DFT results

According to r2SCAN+rVV10, C₁₂H₉BBr₆MoN₄O₂ (space group P1̄, No. 2) has a V_zz at the Mo nucleus of -10.8 ×10²¹ V/m², a η_Q(Mo) of 0.27, a modulus of the molybdenum nuclear quadrupole coupling e²Qq/h of 5.74 MHz, a frequency of the uppermost Mo NQR line of 1.70 MHz, a V_zz at the B nucleus of -1.69 ×10²¹ V/m² and a η_Q(B) of 0.50.
According to r²SCAN, Ti₂CBi (space group P6₃/mmc, No. 194) has a L* value of 76, an a* of 3, a colour coordinate b* of 7 and a CIELAB chroma C* of 8.